DFT (PBEsol) gives Hf5ZrN2 in C2 a ΔHf of -1.1 eV per atom.